DFT results

bond-breaking step CH<sub>3</sub>OH* → CH<sub>2</sub>OH* + hydrogen adatom on ruthenium (0001) with a preadsorbed CO density of 5.9 nm⁻², 1.02 nm² surface supercell / rev-vdW-DF2 / stretched C-H bond length in the TS geometry (bond breaking) 1.47 Å / magnitude of the TS imaginary frequency with the slab atoms held fixed 808 1/cm / net atomic Bader charges summed over the adsorbate in the transition state 0.01 e / ΔE<sub>ZPE</sub>‡ for the forward reaction -0.14 eV
reaction of adsorbed Rh(cod) with adsorbed O to give adsorbed Rh(cyclo[CCH<sub>2</sub>CH<sub>2</sub>CHCHCH<sub>2</sub>CH<sub>2</sub>CH]) and adsorbed OH on Rh(100), cod: 1,5-cyclooctadiene / rev-vdW-DF2 / stretched C-H bond length in the TS geometry (bond breaking) 1.34 Å / H-O separation at the saddle point for the nascent bond 1.36 Å / magnitude of the TS imaginary frequency with the slab atoms held fixed 1341 1/cm / net atomic Bader charges summed over the adsorbate in the transition state -0.45 e / ΔE<sub>ZPE</sub>‡ for the forward reaction -0.18 eV